Relaxed structures from a DFT study of these cases:
- an O vacancy with added 2 H near the interface of amorphous SiO2 on β-Ga2O3(-201)
- an O vacancy near the interface of amorphous SiO2 on β-Ga2O3(-201)

They can include metastable forms and reference structures, such as a clean host or a free molecule. Learned potentials proposed many of the starting structures, and made any amorphous part.

A periodic cell (Ga60H2O155Si33), relaxed in r2SCAN:
250
Lattice="10.5862 0 0 0.3246 10.5813 0 0 0 27.0751" pbc="T T T"
Ga 4.168 6.926 0.308
Ga 8.072 0.645 0.431
Ga 10.362 2.92 0.656
Ga 1.826 4.831 0.66
O 3.589 5.236 0.804
O 9.867 1.142 0.854
O 5.914 7.25 0.868
O 8.143 9.444 0.938
O 1.543 3.075 1.066
O 8.966 6.515 1.069
O 2.147 0.309 1.207
Ga 6.456 8.907 1.335
O 10.81 8.882 1.288
O 7.038 1.72 1.441
O 6.397 4.538 1.431
O 3.142 8.06 1.426
O 4.218 2.454 1.466
O 5.225 10.195 1.505
O 9.183 3.896 1.596
O 0.917 6.051 1.665
Ga 4.656 4.176 2.188
Ga 0.267 0.129 2.283
Ga 5.408 1.291 2.347
Ga 7.541 3.321 2.328
Ga 6.712 6.17 2.278
Ga 9.114 8.545 2.335
Ga 2.58 2.182 2.391
Ga 1.565 7.61 2.434
Ga 3.626 9.681 2.424
Ga 9.795 5.519 2.541
O 7.29 8.058 2.989
O 0.901 1.605 3.279
O 5.184 5.769 3.339
O 1.808 9.389 3.334
O 9.637 10.134 3.284
O 3.086 3.763 3.38
O 8.052 5.36 3.438
O 10.141 7.347 3.42
O 3.594 0.832 3.451
O 5.884 2.962 3.454
O 6.472 0.167 3.635
O 8.643 2.357 3.666
O 0.257 4.453 3.722
O 4.645 8.628 3.684
O 2.427 6.612 3.788
Ga 8.135 0.69 4.171
Ga 10.346 2.756 4.188
Ga 1.962 4.896 4.237
Ga 4.16 6.948 4.249
Ga 6.304 9.116 4.274
Ga 1.699 9.52 5.229
Ga 3.553 1.05 5.299
Ga 5.722 3.2 5.258
Ga 7.906 5.338 5.282
Ga 10.076 7.43 5.291
O 5.234 1.523 5.868
O 7.412 3.668 5.854
O 9.603 5.755 5.869
O 1.171 7.876 5.853
O 8.87 8.659 5.942
O 3.368 9.956 5.857
O 0.227 0.16 5.991
O 8.029 0.84 6.043
O 6.726 6.552 5.992
O 2.406 2.273 6.059
O 10.247 2.923 6.052
O 4.574 4.384 6.064
O 1.822 5.03 6.099
O 3.994 7.145 6.094
O 6.151 9.288 6.095
Ga 8.453 2.586 7.046
Ga 9.557 10.164 6.998
Ga 6.245 0.498 7.12
Ga 0.869 1.686 7.065
Ga 3.034 3.802 7.114
Ga 10.66 4.667 7.091
Ga 5.201 5.922 7.083
Ga 2.237 6.788 7.088
Ga 7.356 8.065 7.077
Ga 4.395 8.928 7.138
O 9.687 1.335 8.022
O 9.108 4.074 8.121
O 3.444 5.546 8.119
O 0.686 6.208 8.119
O 5.615 7.66 8.097
O 2.841 8.33 8.092
O 7.784 9.832 8.057
O 5.018 10.493 8.14
O 6.927 2.01 8.167
O 1.252 3.447 8.159
O 8.448 6.998 8.211
O 10.587 9.099 8.226
O 6.27 4.856 8.288
O 1.886 0.645 8.354
O 4.061 2.749 8.354
Ga 7.966 5.325 8.821
Ga 10.119 7.43 8.836
Ga 1.69 9.531 8.842
Ga 5.738 3.217 8.929
Ga 3.56 1.101 9.008
Ga 9.603 1.459 9.838
Ga 7.624 9.995 9.913
Ga 1.088 3.624 10.042
Ga 3.35 5.674 9.983
Ga 5.503 7.721 9.976
O 7.183 8.299 10.392
O 9.354 10.39 10.38
O 5.054 6.029 10.511
O 0.641 1.919 10.582
O 2.802 4.037 10.596
O 7.951 5.567 10.623
O 4.362 8.993 10.62
O 2.213 6.933 10.686
O 10.056 7.518 10.695
O 1.527 9.593 10.675
O 6.109 0.488 10.83
O 5.6 3.277 10.808
O 3.495 1.325 10.886
O 8.491 2.408 11.032
O 10.547 4.736 11.001
Ga 8.202 7.251 11.583
Ga 10.429 9.335 11.598
Ga 0.725 6.318 11.665
Ga 2.838 8.492 11.713
Ga 6.692 2.006 11.772
Ga 4.853 10.421 11.808
Ga 1.72 0.889 11.944
Ga 6.078 5.034 11.926
Ga 3.767 3.078 11.973
Ga 8.619 4.377 12.083
O 8.85 8.853 12.492
O 0.026 0.326 12.64
O 6.564 6.741 12.571
Ga 9.361 1.608 12.665
O 3.166 10.157 12.66
O 0.965 8.054 12.818
O 2.159 2.521 12.921
O 3.84 7.479 12.949
O 4.467 4.596 12.956
O 1.744 5.37 12.99
O 9.102 6.191 13.001
O 7.725 0.971 13.133
O 5.197 1.986 13.14
O 9.79 3.266 13.232
O 5.864 9.597 13.191
Ga 7.67 9.765 13.531
Ga 0.941 3.792 13.551
Ga 5.575 7.816 13.698
Ga 3.388 5.912 13.757
Si 8.575 6.891 14.447
Si 0.782 8.078 14.442
H 6.733 3.468 14.572
O 7.464 8.118 14.56
Si 5.744 2.397 14.655
O 9.947 7.567 14.987
O 0.966 9.576 15.015
O 1.819 6.998 15.108
O 0.48 4.497 15.197
O 4.774 6.965 15.209
O 6.47 1.124 15.408
O 8.04 5.722 15.43
H 8.613 4.95 15.5
O 4.554 2.888 15.651
O 9.15 10.476 15.749
O 2.976 5.012 15.771
Si 1.39 5.595 15.887
Si 10.697 10.162 16.252
Si 7.571 0.661 16.492
Si 3.593 3.725 16.614
Si 4.612 7.619 16.673
O 0.521 0.903 16.835
O 3.647 8.943 16.761
O 2.222 2.933 16.885
O 6.1 8.033 17.185
O 8.329 1.802 17.324
O 0.73 6 17.281
O 10.679 9.009 17.385
O 7.075 10.383 17.549
Si 1.693 1.646 17.679
O 3.944 6.687 17.835
O 3 0.724 17.868
O 4.296 4.186 18.013
O 7.787 4.087 18.15
Si 3.498 9.737 18.182
Si 6.383 9.153 18.306
Si 8.047 2.603 18.687
Si 10.527 6.056 18.69
O 8.913 6.292 18.706
Si 4.603 5.588 18.818
O 6.176 5.945 18.924
Si 0.596 8.875 18.92
O 2.149 9.335 19.006
O 4.922 9.525 18.958
O 1.175 2.142 19.117
Si 7.656 5.36 19.131
O 0.283 4.662 19.394
O 0.547 7.348 19.444
O 7.466 8.74 19.428
O 6.732 2.06 19.456
O 9.3 2.557 19.715
O 10.068 9.754 19.725
Si 0.206 3.146 19.926
O 3.999 5.681 20.32
Si 8.598 9.422 20.372
O 7.751 4.855 20.669
O 7.693 0.2 21.002
Si 6.647 1.421 20.951
O 5.145 0.86 21.166
O 0.674 3.242 21.46
O 8.87 8.332 21.514
O 3.031 10.155 21.629
O 3.035 2.208 21.826
Si 4.187 5.438 21.936
Si 3.768 0.792 22.004
O 7.134 2.571 21.988
Si 7.109 4.199 22.015
O 5.531 4.552 22.123
Si 1.997 3.304 22.396
O 2.817 4.696 22.405
O 0.696 8.676 22.585
Si 1.958 9.687 22.805
O 4.394 6.742 22.879
Si 9.662 8.514 22.903
O 8.031 4.772 23.213
O 1.005 0.511 23.284
O 4.163 0.611 23.572
O 9.12 9.9 23.573
O 9.23 7.184 23.717
O 1.442 2.991 23.897
O 2.903 9.129 23.982
Si 8.126 6.069 24.191
O 6.624 6.608 24.29
Si 5.129 7.206 24.285
O 5.436 8.817 24.275
Si 0.822 1.603 24.446
Si 4.264 9.884 24.495
O 9.819 1.567 24.751
Si 8.918 0.195 24.93
O 4.229 6.869 25.568
O 7.619 0.654 25.734
O 8.6 5.623 25.662
O 1.579 1.238 25.833
O 9.995 9.733 25.929
O 4.074 10.358 26.038
O 10.684 7.212 26.266
O 1.844 9.206 26.385
Si 2.273 0.029 26.664
O 0.157 4.647 26.705
Si 0.359 8.728 26.71
Si 9.719 5.984 26.759

A periodic cell (Ga60H2O155Si33, charge +1, net moment 1 μB), relaxed in r2SCAN:
250
Lattice="10.5862 0 0 0.3246 10.5813 0 0 0 27.0751" pbc="T T T"
Ga 4.167 6.924 0.297
Ga 8.073 0.644 0.413
Ga 10.361 2.92 0.639
Ga 1.824 4.832 0.646
O 3.585 5.238 0.806
O 9.865 1.144 0.853
O 5.913 7.248 0.861
O 8.146 9.447 0.936
O 1.539 3.078 1.066
O 8.961 6.512 1.07
O 2.144 0.314 1.203
Ga 6.458 8.906 1.309
O 10.808 8.878 1.287
O 7.045 1.717 1.436
O 6.4 4.538 1.426
O 3.146 8.058 1.424
O 4.22 2.458 1.458
O 5.23 10.194 1.499
O 9.19 3.888 1.603
O 0.919 6.043 1.669
Ga 4.656 4.179 2.175
Ga 0.264 0.134 2.274
Ga 5.412 1.293 2.329
Ga 7.543 3.319 2.317
Ga 6.717 6.171 2.267
Ga 9.112 8.546 2.331
Ga 2.58 2.184 2.379
Ga 1.561 7.614 2.416
Ga 3.624 9.685 2.405
Ga 9.795 5.516 2.531
O 7.287 8.06 2.984
O 0.902 1.604 3.285
O 5.188 5.771 3.334
O 1.805 9.393 3.325
O 9.64 10.132 3.291
O 3.596 0.835 3.44
O 5.889 2.964 3.447
O 3.089 3.761 3.379
O 8.053 5.362 3.437
O 10.136 7.346 3.419
O 6.467 0.182 3.639
O 8.635 2.366 3.683
O 0.244 4.463 3.738
O 4.635 8.643 3.685
O 2.415 6.625 3.789
Ga 8.135 0.692 4.165
Ga 10.345 2.759 4.181
Ga 1.96 4.901 4.215
Ga 4.155 6.956 4.218
Ga 6.3 9.123 4.251
Ga 5.737 3.194 5.244
Ga 1.699 9.525 5.208
Ga 3.565 1.053 5.279
Ga 7.915 5.33 5.272
Ga 10.083 7.422 5.279
O 5.237 1.529 5.88
O 7.415 3.671 5.877
O 9.596 5.762 5.895
O 1.168 7.888 5.859
O 3.362 9.968 5.854
O 0.234 0.152 6.007
O 6.744 6.543 6.004
O 8.889 8.64 5.976
O 8.037 0.831 6.05
O 2.419 2.263 6.065
O 10.251 2.921 6.058
O 4.589 4.375 6.062
O 1.824 5.027 6.085
O 4 7.148 6.074
O 6.167 9.29 6.08
Ga 8.467 2.578 7.042
Ga 9.568 10.155 7.005
Ga 6.259 0.49 7.106
Ga 0.881 1.675 7.058
Ga 3.048 3.795 7.088
Ga 10.668 4.663 7.079
Ga 5.205 5.923 7.054
Ga 2.24 6.791 7.052
Ga 7.368 8.055 7.07
Ga 4.398 8.933 7.095
O 9.698 1.334 8.034
O 1.269 3.442 8.144
O 3.439 5.547 8.085
O 0.702 6.202 8.119
O 5.62 7.681 8.063
O 2.856 8.324 8.09
O 7.792 9.82 8.067
O 5.031 10.485 8.135
O 6.942 2.003 8.182
O 9.12 4.066 8.152
O 6.251 4.873 8.304
O 8.425 6.99 8.282
O 10.584 9.103 8.265
O 1.891 0.649 8.379
O 4.065 2.759 8.381
Ga 7.951 5.303 8.827
Ga 10.128 7.417 8.829
Ga 1.704 9.524 8.844
Ga 5.752 3.216 8.915
Ga 3.579 1.091 9.005
Ga 9.604 1.491 9.842
Ga 3.288 5.718 9.919
Ga 5.466 7.831 9.902
Ga 7.63 9.997 9.911
Ga 1.145 3.603 10.002
O 4.983 6.145 10.433
O 7.156 8.305 10.424
O 9.332 10.445 10.429
O 0.639 1.946 10.611
O 2.819 4.075 10.598
O 4.337 9.067 10.606
O 7.836 5.436 10.698
O 2.196 6.976 10.672
O 10.019 7.491 10.698
O 1.516 9.606 10.687
O 6.103 0.515 10.801
O 5.69 3.375 10.834
O 3.511 1.366 10.895
O 10.584 4.785 10.905
O 8.511 2.498 11.067
Ga 8.187 7.24 11.587
Ga 10.422 9.348 11.6
Ga 5.914 5.164 11.739
Ga 0.75 6.36 11.683
Ga 2.844 8.522 11.718
Ga 6.7 1.994 11.762
Ga 4.857 10.46 11.826
Ga 8.966 4.373 11.87
Ga 1.723 0.898 11.955
Ga 3.759 3.091 11.99
O 8.858 8.834 12.496
O 6.57 6.676 12.589
O 0.035 0.33 12.659
Ga 9.378 1.612 12.71
O 3.172 10.177 12.672
O 0.958 8.047 12.82
O 2.185 2.517 12.944
O 4.463 4.636 12.915
O 3.854 7.484 12.926
O 1.743 5.364 12.979
O 9.098 6.137 12.963
O 7.734 0.961 13.1
O 5.199 1.997 13.112
O 9.857 3.288 13.187
O 5.886 9.59 13.17
Ga 7.69 9.757 13.542
Ga 1.001 3.778 13.621
Ga 5.586 7.811 13.69
Ga 3.378 5.94 13.784
H 6.777 3.521 14.405
Si 8.564 6.835 14.411
Si 0.762 8.051 14.447
O 7.471 8.093 14.53
Si 5.789 2.459 14.606
O 9.935 7.495 14.972
O 0.936 9.546 15.011
O 1.823 6.981 15.093
O 0.535 4.456 15.241
O 4.778 6.956 15.197
O 8.018 5.607 15.301
O 6.523 1.211 15.371
O 4.635 2.985 15.617
O 9.146 10.487 15.721
O 3.002 5.032 15.785
Si 1.408 5.589 15.914
H 7.595 5.826 16.135
Si 10.69 10.168 16.248
Si 7.573 0.682 16.474
Si 3.635 3.739 16.612
Si 4.614 7.612 16.669
O 3.661 8.939 16.744
O 0.545 0.905 16.793
O 2.29 2.897 16.837
O 6.119 7.996 17.168
O 0.739 6.029 17.288
O 8.347 1.77 17.354
O 10.651 9.03 17.391
O 7.009 10.38 17.45
Si 1.713 1.643 17.654
O 3.95 6.684 17.832
O 3.003 0.707 17.879
O 4.313 4.189 18.021
O 7.736 4.067 18.166
Si 3.504 9.719 18.178
Si 6.395 9.149 18.272
Si 8.04 2.586 18.702
Si 10.51 6.059 18.688
O 8.888 6.263 18.669
Si 4.603 5.593 18.833
O 6.178 5.952 18.936
Si 0.588 8.883 18.924
O 4.935 9.492 18.938
O 2.154 9.3 18.986
O 1.169 2.169 19.068
Si 7.646 5.337 19.16
O 0.274 4.669 19.388
O 0.499 7.359 19.447
O 7.513 8.779 19.368
O 6.728 2.024 19.459
O 9.296 2.564 19.72
O 10.089 9.784 19.741
Si 0.206 3.15 19.913
O 3.989 5.687 20.324
Si 8.614 9.435 20.37
O 7.755 4.844 20.691
O 7.69 0.19 21.022
Si 6.634 1.401 20.961
O 5.134 0.833 21.16
O 0.682 3.233 21.441
O 8.87 8.321 21.493
O 3.02 10.142 21.624
O 3.033 2.198 21.816
Si 4.177 5.437 21.941
Si 3.756 0.778 22.001
O 7.112 2.558 21.993
Si 7.096 4.183 22.033
O 5.522 4.551 22.119
Si 1.996 3.293 22.389
O 2.811 4.688 22.404
O 0.69 8.658 22.579
Si 1.949 9.672 22.803
O 4.384 6.744 22.877
Si 9.655 8.495 22.891
O 8.017 4.748 23.232
O 0.995 0.496 23.281
O 4.152 0.605 23.568
O 9.112 9.877 23.568
O 9.221 7.163 23.7
O 1.431 2.98 23.885
O 2.896 9.12 23.983
Si 8.115 6.059 24.19
O 6.615 6.603 24.283
Si 5.122 7.204 24.282
O 5.43 8.815 24.282
Si 0.808 1.595 24.435
Si 4.255 9.88 24.494
O 9.804 1.558 24.737
Si 8.907 0.183 24.916
O 4.22 6.861 25.563
O 7.608 0.642 25.723
O 8.586 5.625 25.666
O 1.559 1.239 25.83
O 9.987 9.734 25.93
O 4.065 10.362 26.035
O 10.679 7.211 26.266
O 1.839 9.206 26.388
Si 2.263 0.033 26.656
O 0.15 4.647 26.701
Si 0.352 8.728 26.705
Si 9.71 5.985 26.753

A periodic cell (Ga60H2O155Si33), relaxed in r2SCAN:
250
Lattice="10.5862 0 0 0.3246 10.5813 0 0 0 27.0751" pbc="T T T"
Ga 7.981 0.597 0.355
Ga 4.095 6.813 0.358
Ga 10.259 2.907 0.623
Ga 1.763 4.764 0.695
O 9.762 1.129 0.821
O 3.505 5.157 0.918
O 5.822 7.173 0.919
O 8.041 9.397 0.867
O 8.982 6.586 1.058
O 2.04 0.363 1.213
O 1.405 3.049 1.159
O 10.767 8.915 1.236
Ga 6.371 8.846 1.303
O 6.923 1.651 1.376
O 3.016 8.008 1.359
O 4.098 2.382 1.462
O 9.057 3.892 1.535
O 6.288 4.487 1.456
O 5.114 10.112 1.461
O 0.814 6.005 1.641
Ga 4.562 4.075 2.234
Ga 9.035 8.45 2.228
Ga 0.141 0.088 2.255
Ga 5.303 1.209 2.302
Ga 7.438 3.24 2.272
Ga 6.583 6.11 2.339
Ga 2.467 2.091 2.408
Ga 1.463 7.553 2.418
Ga 3.519 9.608 2.384
Ga 9.687 5.473 2.531
O 7.209 8.003 2.964
O 9.514 10.052 3.224
O 0.786 1.512 3.31
O 1.714 9.309 3.297
O 3.484 0.727 3.431
O 5.775 2.866 3.432
O 2.994 3.649 3.434
O 7.962 5.33 3.443
O 5.09 5.669 3.409
O 10.065 7.305 3.391
O 6.352 0.093 3.585
O 8.528 2.277 3.603
O 4.54 8.534 3.64
O 0.14 4.379 3.69
O 2.322 6.521 3.755
Ga 8.021 0.605 4.122
Ga 10.221 2.683 4.161
Ga 1.847 4.808 4.218
Ga 4.041 6.875 4.247
Ga 6.197 9.043 4.236
Ga 5.584 3.075 5.24
Ga 1.555 9.408 5.18
Ga 3.405 0.929 5.272
Ga 7.777 5.223 5.288
Ga 9.934 7.338 5.252
O 5.081 1.397 5.834
O 7.276 3.545 5.818
O 9.474 5.668 5.843
O 1.031 7.767 5.828
O 3.219 9.83 5.821
O 0.06 0.015 5.927
O 7.87 0.704 5.994
O 10.098 2.813 6.018
O 6.581 6.41 6.023
O 8.716 8.511 5.969
O 2.252 2.133 6.051
O 4.437 4.247 6.074
O 1.67 4.912 6.075
O 3.841 7.034 6.087
O 6.014 9.165 6.057
Ga 0.689 1.534 7.018
Ga 8.303 2.449 7.023
Ga 2.069 6.675 7.049
Ga 9.4 10.042 6.975
Ga 6.085 0.352 7.078
Ga 2.882 3.654 7.089
Ga 10.509 4.553 7.053
Ga 5.051 5.785 7.082
Ga 7.195 7.93 7.089
Ga 4.218 8.803 7.093
O 9.545 1.152 7.946
O 8.927 4.01 8.017
O 6.734 1.881 8.08
O 1.084 3.308 8.125
O 3.258 5.414 8.063
O 0.536 6.085 8.116
O 5.432 7.565 8.066
O 2.667 8.199 8.109
O 7.608 9.682 8.065
O 4.85 10.349 8.099
O 10.384 8.954 8.236
O 1.693 0.483 8.3
O 6.075 4.727 8.345
O 8.223 6.824 8.294
O 3.897 2.609 8.365
Ga 9.921 7.278 8.808
Ga 1.482 9.399 8.845
Ga 5.585 3.046 8.94
Ga 7.78 5.134 8.888
Ga 3.366 0.932 8.958
Ga 9.327 1.406 9.794
H 8.392 2.601 9.847
Ga 3.045 5.565 9.88
Ga 5.217 7.769 9.906
Ga 7.432 9.838 9.929
Ga 0.933 3.405 9.996
O 4.722 6.067 10.397
O 6.941 8.123 10.416
O 9.113 10.355 10.44
O 0.383 1.769 10.583
O 2.593 3.929 10.58
O 4.108 8.99 10.643
O 1.99 6.797 10.741
O 9.76 7.307 10.671
O 1.236 9.451 10.689
O 5.948 0.355 10.819
O 3.148 1.174 10.773
O 5.497 3.25 10.83
O 7.622 5.197 10.78
O 10.322 4.59 10.853
Ga 5.651 5.011 11.603
Ga 0.438 6.223 11.62
Ga 7.931 7.041 11.605
Ga 10.157 9.282 11.646
Ga 2.608 8.438 11.705
Ga 1.418 0.769 11.925
Ga 3.566 2.805 11.917
Ga 6.34 1.725 12.026
O 7.936 2.579 12.041
Ga 8.883 4.175 12.003
Ga 4.606 10.433 11.97
O 8.619 8.632 12.462
O 6.322 6.415 12.615
O 10.304 0.252 12.708
O 2.868 10.047 12.682
O 4.713 1.574 12.824
O 4.191 4.455 12.799
O 0.714 7.875 12.821
O 1.974 2.341 12.895
O 1.323 5.156 12.928
O 3.628 7.355 12.923
O 8.901 5.899 12.982
Ga 9.03 1.471 13.194
O 5.678 9.319 13.156
Ga 2.992 5.746 13.278
O 9.778 3.155 13.465
O 7.433 0.642 13.578
Ga 7.455 9.441 13.609
Ga 5.349 7.592 13.715
Ga 0.931 3.534 13.79
H 6.609 3.779 13.881
Si 8.454 6.543 14.489
Si 0.643 7.835 14.463
O 7.38 7.774 14.541
O 1.762 6.751 14.987
O 9.837 7.218 15.021
O 0.94 9.322 14.999
Si 6.97 3.942 15.297
O 7.913 5.28 15.371
O 4.791 7.228 15.396
O 0.991 4.152 15.489
O 9.339 0.408 15.69
O 7.718 2.56 15.732
O 5.605 4.12 16.14
Si 1.607 5.505 16.073
Si 0.573 10.417 16.129
O 1.243 1.12 16.284
O 3.188 5.26 16.299
Si 8.167 1.217 16.515
O 3.355 2.756 16.613
Si 4.85 7.965 16.792
O 6.909 0.29 16.947
Si 4.172 4.12 16.878
O 3.891 9.302 16.906
O 6.384 8.428 17.149
O 0.734 6.046 17.302
Si 2.16 1.958 17.356
O 0.59 9.572 17.494
O 8.953 1.652 17.851
O 4.297 7.073 18.046
Si 6.765 9.722 18.03
O 2.98 0.967 18.309
O 1.287 2.906 18.345
O 8.166 4.145 18.257
Si 3.815 10.036 18.363
O 4.42 4.471 18.45
Si 10.716 6.291 18.778
O 9.101 6.456 18.836
O 5.383 10.068 18.862
Si 8.497 2.723 18.955
Si 4.862 5.936 19.031
O 6.47 6.103 18.959
Si 1.018 9.194 19.01
O 8.012 9.454 19.036
Si 7.901 5.443 19.208
O 2.615 9.355 19.242
O 0.738 7.651 19.35
O 7.093 2.242 19.61
O 0.579 5.053 19.699
Si 0.667 3.443 19.752
O 10.553 10.093 19.883
O 9.761 2.833 19.956
Si 8.998 9.771 20.291
O 4.297 6.136 20.526
O 7.918 4.914 20.734
O 1.529 3.08 21.049
O 8.039 0.418 21.114
Si 6.909 1.56 21.075
O 5.416 0.963 21.223
O 9.105 8.528 21.325
O 3.271 10.349 21.752
Si 7.272 4.326 22.104
Si 4.386 5.658 22.077
Si 4.138 0.824 22.204
O 7.277 2.704 22.156
O 5.719 4.751 22.229
O 3.539 2.293 22.427
Si 2.346 3.363 22.412
O 3.038 4.822 22.438
O 0.881 8.81 22.574
Si 9.821 8.644 22.78
Si 2.152 9.808 22.858
O 4.518 6.922 23.072
O 8.224 4.899 23.264
O 1.172 0.597 23.379
O 9.233 9.991 23.483
O 4.717 0.352 23.636
O 9.34 7.324 23.589
O 1.361 3.146 23.711
O 3.086 9.204 24.027
Si 8.273 6.232 24.18
O 6.759 6.727 24.314
Si 0.828 1.775 24.401
Si 5.225 7.169 24.533
O 9.825 1.634 24.683
Si 4.404 9.907 24.693
Si 8.944 0.248 24.863
O 5.442 8.729 24.975
O 7.622 0.696 25.641
O 8.727 5.814 25.651
O 4.29 6.519 25.657
O 1.514 1.526 25.867
O 9.927 9.729 25.882
O 3.686 0.105 26.057
O 0.252 7.258 26.286
O 1.804 9.436 26.3
Si 2.196 0.265 26.652
O 0.148 4.645 26.69
Si 0.38 8.813 26.663
Si 9.825 6.066 26.784
